Simulation summary

SiF₃-Si(SiH₃)(GeH₃)₂ SiGe cluster model with its Si-Si bond oxidized by peroxyacetic acid in aqueous solution, 1 M etchant, +3 explicit H2O, multi-step oxidation | ωB97M-V/SMD//B3LYP-D4 (remark: this method missed its lab check) | gas-phase electronic part of the Gibbs energy barrier at 25 °C: 25.8 kJ/mol | continuum solvation part of the Gibbs energy barrier at 25 °C: -42.0 kJ/mol | zero-point part of the Gibbs energy barrier at 25 °C: 0.8 kJ/mol | thermal enthalpy part of the Gibbs energy barrier at 25 °C: 0.5 kJ/mol | entropic (-TΔS) part of the Gibbs energy barrier at 25 °C: 56.5 kJ/mol
polar orthorhombic hafnium oxide [Pca2₁, No. 29], strontium–yttrium defect pair (Sr_Hf–Y_Hf), lowest formation energy configuration for each q | HSE (remark: not checked against measurements) | relaxation volume (charge -1, Fermi level at the valence band top): 20.4 Å³ | relaxation volume (charge -1, Fermi level at the conduction band bottom): 19.0 Å³ | slope of the formation energy with tensile biaxial strain in the (001) plane (charge -1, Fermi level at the valence band top): -326 meV/% | slope of the formation energy with tensile strain under uniaxial stress along [100] (charge -1, Fermi level at the valence band top): -108 meV/%
zinc selenide, lithium–lithium defect pair (Li_Zn–Li_Zn), charge 0, atom: Li with 4 Se at 2.37 to 2.52 Å, part of the defect | HSE06 ΔSCF on r2SCAN geometries (remark: such values missed their lab check, which had only other elements) | core-level Li 1s binding-energy shift (relative to Li on Zn's site at charge -1): 0.77 eV
ferroelectric Pca2_1 Hf₀.₅Zr₀.₅O₂(111) film sandwiched between Ru(0001) electrodes under short-circuit conditions, 6-cation-plane ordered-alloy film, hcp Ru electrodes strained to the film's in-plane lattice, abrupt monodomain model, P referenced to cubic fluorite, top electrode's interfacial plane replaced by Nb, polarization directed toward the top interface | PBEsol on r2SCAN+rVV10 geometries (remark: the same calculation in HSE06 missed its lab check; the film became distorted at an interface) | electron barrier (interface that the polarization points away from): 1.50 eV | electron barrier (interface that the polarization points toward): 1.02 eV | hole barrier (interface that the polarization points away from): 2.52 eV | hole barrier (interface that the polarization points toward): 3.01 eV
Ga dangling bond with N_3 back-bonding and an added H, near the SiO₂/GaN interface on the polar faces, depth 0.6 Å in the GaN, Ga-polar (0001) face against SiO₂, interface 1 | r²SCAN (remark: one site in one model; a lower structure may be missing; not checked against measurements) | passivation reaction energy (negative if exothermic) exchanging atoms with H2 molecules (Fermi level at mid-gap of GaN): 0.05 eV
bare a-InGaZnO₄ surface, one impact of a neutral 25 eV H atom, perpendicular impact, aimed 0.86 Å laterally from an O atom 2.0 Å beneath the top and 1.02 Å from a Zn atom 2.0 Å beneath the top, 0 K slab, at the instant of greatest force on the projectile | PBEsol on r2SCAN geometries (remark: not checked against measurements; one trajectory, not a mean; a learned potential made the glass) | potential energy (relative to the slab at rest and the projectile far away): 3.21 eV
(0001)-oriented α-Al₂O₃ with a hydroxylated surface (15.3 bridging OH sites/nm²), band of the antisymmetric C-H stretch of CH2 bonded to two C (mixed with the antisymmetric C-H stretch of CH2 bonded to C and Si; antisymmetric C-H stretch of CH3 bonded to C; one mode per cell) at the reacting site after the step O-H* + Si(nPr)Cl3 → O-Si(nPr)Cl2* + HCl, 1.4 nm² surface cell | r2SCAN+rVV10 (remark: the product may have lower forms) | mean length of the stretching bonds: 1.094 Å | Cartesian force constant between the bond's two atoms (along the bond): 29.5 eV/Å² | share of the named motion in the band: 57 %
gaseous GaMeBr2, name: dibromo(methyl)gallium | binary-encounter-Bethe (BEB) theory on G0W0 levels//ωB97X-D3(BJ) (remark: not checked against measurements) | electron-impact ionization rate coefficient (Maxwellian electrons, kT = 2 eV): 4.2e-16 m³/s | electron-impact ionization rate coefficient (Maxwellian electrons, kT = 3 eV): 3.5e-15 m³/s | electron-impact ionization rate coefficient (Maxwellian electrons, kT = 5 eV): 2.3e-14 m³/s | electron-impact ionization rate coefficient (Maxwellian electrons, kT = 10 eV): 1.1e-13 m³/s
bare Ru(0001), band of the antisymmetric C-H stretch of CH3 bonded to three Ru (2 modes per cell) at the reacting site before the step Me* → CH2* + H* (earlier: Me is adsorbed alone), 1.0 nm² cell | rev-vdW-DF2 (remark: not checked against measurements) | infrared intensity (per cell, field normal to the surface): 0.0 km/mol
silicon (100)-(2×1) surface with one OH group and one hydrogen atom per dimer and the groups lined up on one side of the row, band of the bend of SiH bonded to three Si (4 modes per cell) at the reacting site before the step O-H* + O-MoO2Cl* → (O)2MoO2* + HCl (earlier: MoO2Cl2 binds at O-H and loses Cl as HCl), 1.2 nm² surface cell | GGA-PBEsol (remark: not checked against measurements; another conformer than in r2SCAN+rVV10; rough, from few k-points) | infrared intensity (per cell, summed over both in-plane directions): 1100 km/mol
Co_Zr point defect in suspended monolayer 1T-ZrSe₂ | r2SCAN+rVV10 (remark: depends on the cell's size; a carrier spreads over the cell; not checked against measurements) | formation energy when neutral (from hcp Co and hcp Zr): 5.15 eV
the reaction Al(CH3)2ClI* → Al(CH3)2I* + Cl* on Al-terminated D023-ZrAl3(110) | optB88-vdW//rev-vdW-DF2 (remark: this method puts whole depositions too far uphill) | reaction energy (each species adsorbed separately): -0.17 eV
AlN, layered hexagonal, buckling suppressed by constraint, cation-site dopants In (12.5%) and Gd (12.5%), zero stress, one Al₃₆In₆Gd₆N₄₈ special quasirandom structure (SQS) | r²SCAN (remark: not checked against measurements) | energy relative to the wurtzite phase: 282.1 meV per formula unit
monolayer α-In₂Se₃-type GaInTe₃ whose planes run Te, Ga, Te, In, Te from the bottom, the polar form is the one with its fourfold metal below, lowest form kept from a search in a 3×1 cell, on the polar form's lattice, space group P1 | r2SCAN+rVV10 (remark: not checked against measurements; only roughly relaxed, and may have returned to the polar or another known form) | magnitude of the electrostatic potential step across it: 0.50 V | thickness between its outer atomic planes: 7.13 Å
bixbyite indium oxide, hafnium–zinc defect pair (Hf_In–Zn_In), lowest formation energy configuration for each q | HSE (remark: not checked against measurements) | change in formation energy at a hydrostatic volume change of -1.5% (charge 0): -84 meV | change in formation energy at a hydrostatic volume change of +1.5% (charge 0): 78 meV | change in formation energy at -2% biaxial strain in the (001) plane in the most favourable orientation (charge 0): -144 meV | change in formation energy at +2% biaxial strain in the (001) plane in the most favourable orientation (charge 0): 78 meV | change in formation energy at -1% strain under uniaxial stress along [110] in the most favourable orientation (charge 0): -33 meV | change in formation energy at +1% strain under uniaxial stress along [110] in the most favourable orientation (charge 0): 12 meV
molybdenum disilicide, ledge along [11̄0] on the (110)-oriented surface, C11b, (1×1), step height one layer | LDA on rescaled PBEsol geometries (remark: the same calculation in r2SCAN+rVV10 missed its lab check; not converged with the slab's thickness or the k-mesh) | step formation energy per length (extrapolated to an isolated step from terraces 7.8 to 15.6 Å wide): 39.9 meV/Å
reaction Cu(CF3C(O)CC(CF3)O)(hfac)* → Cu(hfac)* + CF3C(O)CC(CF3)O* on Al/Cu-terminated η2-CuAl(001) (axes b < c < a), hfac: hexafluoroacetylacetonate | RPBE//rev-vdW-DF2 (remark: only an estimate, as no saddle converged) | activation barrier from the adsorbed reactant: 0.83 eV
O vacancy near the interface of a-Al₂O₃ on In₂O₃(001) in the bixbyite (Ia-3) structure, 2.5 Å deep on the bixbyite In₂O₃ side of interface 2, site bound to 4 In | HSE (remark: one site in one model; one charge is only metastable; this method missed its lab check; includes rebonding) | vertical level above valence band of bixbyite In2O3 (charge +2 to +1): 3.21 eV | relaxation energy after the vertical transition (charge +2 to +1): 0.47 eV | vertical level above valence band of bixbyite In2O3 (charge +1 to +2): 1.85 eV | relaxation energy after the vertical transition (charge +1 to +2): 0.89 eV | mass-weighted displacement ΔQ between the charge states (+2/+1): 6.3 amu^½ Å
short-circuited Mo(110)/wurtzite Al₀.₆₇Sc₀.₃₃N(0001)/Mo(110) capacitor, 8 cation planes thick, ordered alloy with zigzag chains of the rarer cation, bcc Mo strained to fit the film, single domain, with Y in place of all the outermost cations at its top interface, polarized away from the top interface | HSE06 band edges on the r2SCAN+rVV10 line-up (remark: this method missed its lab check; carriers spilled into the film in r2SCAN+rVV10, so barriers and fields reflect a pinned band edge, not the interface) | electron barrier (interface that the polarization points away from): -0.10 eV | electron barrier (interface that the polarization points toward): 1.92 eV | hole barrier (interface that the polarization points away from): 4.41 eV | hole barrier (interface that the polarization points toward): 2.39 eV
polar Pca2_1 Hf₀.₅Zr₀.₅O₂(001) slab between the Ta faces of two TaN(111) electrodes shorted together, 8 cation planes thick, ordered alloy, rock-salt TaN strained to fit the film, abrupt single-domain model, polarization counted from cubic fluorite, with 1/2 O removed for each outermost cation at its top interface, polarized away from the top interface, at the interface that the polarization points toward | r2SCAN+rVV10 (remark: not checked against measurements; an electrode reconstructed) | distance from the film's outermost cations to the electrode's first plane: 2.56 Å | buckling of the electrode's first plane: 0.38 Å | Bader charge of the nearer half of the electrode: 1.42 e/nm² | mean Bader charge of the film's outermost O: -1.32 e | greatest height of the film's O beyond its outermost cations: 1.02 Å
α-gallium oxide [R3̄c, No. 167], manganese interstitial (Mnᵢ) | r2SCAN with HSE06 band edges (remark: a lower state may be missing; an unsure finite-size correction) | zero phonon line (electron capture at charge +4): 2.64 eV | relaxation energy (electron capture at charge +4): 0.83 eV | mean phonon energy (electron capture at charge +4): 69 meV | lower bound on the Huang Rhys factor (electron capture at charge +4): 12.0 | classical barrier to nonradiative capture (electron capture at charge +4): 0.98 eV | emission width at 300 K (electron capture at charge +4): 0.61 eV
germanium, chromium on a lattice site (Cr_Ge), at the measured lattice, charge 0, spin 1, about Td symmetry, nucleus: Ge with 3 Ge at 2.45 Å and 1 Cr at 2.48 Å, 2.48 Å from the atom with the most spin, mean of 4 alike | PBEsol on HSE06 geometries (remark: may be spin-contaminated; the isotropic part lacks core polarization) | isotropic ⁷³Ge hyperfine coupling a: 24.7 MHz | axial ⁷³Ge hyperfine coupling b (A∥ = a + 2b): 2.58 MHz
reaction SiH₂Cl₂* → SiH₂Cl* + Cl* on Si-terminated NbSi₂(101̄2) precovered with 7.8 CH₃ per nm², supercell area of 1.53 nm² | rev-vdW-DF2 (remark: this method missed its lab check on clean surfaces' barriers; the surface itself rearranges; it may split as it lands; the layer rearranges into a higher form than its reference, and a lower one may exist; may include a further rebuilding of the surface) | activation barrier from the adsorbed reactant: 0.91 eV
single B atom on a pristine freestanding 1H-WS₂ monolayer | transition-state theory on RPBE-D3(0) on r2SCAN+rVV10 geometries (remark: not checked against measurements; bonds of the sheet break open; only between two bound sites, not for getting free; rough, by a factor of ten or more; no tunnelling) | log10 of the rate of crossing the barrier through the sheet in s⁻¹ (from where it lands, 25 °C): 3.7 | log10 of the rate of crossing the barrier through the sheet in s⁻¹ (from where it lands, 400 °C): 8.9
gallium nitride, scandium–nitrogen defect pair (Sc_Ga–Nᵢ), charge +1, spin 1, about Cs symmetry, nucleus: Ga with 4 N at 1.90 to 1.98 Å, 2.71 Å from the atom with the most spin, mean of 2 alike | HSE (remark: the isotropic part lacks core polarization) | isotropic ⁶⁹Ga hyperfine coupling a: 55.4 MHz | axial ⁶⁹Ga hyperfine coupling b (A∥ = a + 2b): 11.6 MHz
WC [P-6m2], Sn migration by the vacancy mechanism, on C's site, paired with a vacancy of C, rich limits set by the pure elements or spontaneous vacancies, ignoring other compounds | optB86b-vdW on r2SCAN geometries (remark: the same calculation in r2SCAN missed its lab check; an upper bound; diffusion in real samples may be far faster) | activation energy of diffusion with equilibrium vacancies (W-rich): 5.47 eV | activation energy of diffusion with equilibrium vacancies (C-rich): 5.96 eV
Al₂O₃-covered, arsenic-terminated In₀.₅Ga₀.₅As(001), As atom (bonded to 1 S at 2.39 Å, 1 Ga at 2.60 Å and 1 In at 2.69 Å; bonded to the added S; 0.9 Å into the In0.5Ga0.5As from the interface) at an As dangling bond (backed by one As, one Ga and one In) with S in place of the As (charge 0; 1.3 Å into the In0.5Ga0.5As from the interface) in a stack | r2SCAN ΔSCF on HSE06 geometries (remark: atoms' shifts narrowly missed their lab check; one small model of the interface; the alloy is an ordered stand-in) | core-level As 3d binding-energy shift (relative to the mean line inside the In0.5Ga0.5As without the defect): 0.48 eV
Ir(111) with a quarter monolayer of O adsorbed at fcc hollows in a (2×2) pattern, surface Ir atom (bonded to 9 Ir, and to N of the adsorbate; 1.2 Å below the adsorbate-free surface's top heavy atom) beside reacted SiH2(NMe2)2 (split into C4H12N2Si (on Ir and O), H (on O) and H (on Ir)), adsorbed at a surface density of 0.98 × 10¹⁴ per cm² | r2SCAN on r2SCAN+rVV10 geometries (remark: other products may be lower) | Bader charge of Ir (ground state): 0.12 e | Bader charge of Ir (with the core hole, counting its charge): -0.04 e
a-InZnO (In:Zn = 5:1), O atom (bonded to 4 In; 2.81 Å from the defect) at interstitial H (charge +1; as a hydroxyl; nearest metals Zn at 2.5 Å, Zn at 2.5 Å, In at 2.7 Å, In at 2.7 Å and In at 2.8 Å) | r²SCAN (remark: not checked against measurements; a learned potential made the glass; without the cell's charged background, about 0.2 eV higher per unit of positive charge; with the core hole its sign may differ) | initial-state O 1s binding-energy shift (relative to its element's mean in the defect-free film): 0.09 eV | initial-state O 1s binding-energy shift (relative to the same atom without the defect): -0.18 eV
SiO₂(101) (α-cristobalite, 4.9 single silanols/nm²), band of the Si-O stretch of OH bonded to Si (mixed with the bend of OH bonded to Si; motion of the slab's own bonds; 7 modes per cell) at the reacting site before the step O-SiMe3* + Al2Me6 → O-Al2Me5* + SiMe4 (earlier: SiMe3(NMe2) binds at O-H and loses NMe2 as HNMe2), 1.6 nm² surface cell | r2SCAN+rVV10 (remark: not checked against measurements) | infrared intensity (per cell, field normal to the surface): 580 km/mol
AlH(N(CH3)2)2 adsorbed on Al/Cu-terminated θ-CuAl2(101) | detailed balance with unit sticking on optB88-vdW//rev-vdW-DF2 (remark: the same calculation in rev-vdW-DF2 missed its lab check on binding energies) | log10 of the desorption rate constant in s⁻¹ (200 °C): -5.2 | log10 of the desorption rate constant in s⁻¹ (300 °C): -1.0 | log10 of the desorption rate constant in s⁻¹ (400 °C): 2.0
the reaction Al(CH3)2Cl* → Al(CH3)2* + Cl* on Al-terminated Al3Ta(110) precovered with 15.1 F per nm², 1.4 nm² cell | harmonic transition-state theory on RPBE//rev-vdW-DF2 (remark: the layer has a lower arrangement that the search missed; the surface itself rearranges; counts from the reactant's rearranged layer; the search may have missed a lower arrangement of the layer; may include a further rebuilding of the surface; any barrier to entering the layer is left out; may be too fast, as any rise to the separated fragments isn't counted) | log10 of the reaction probability per collision from the gas (300 °C, if the layer doesn't block it): 0.0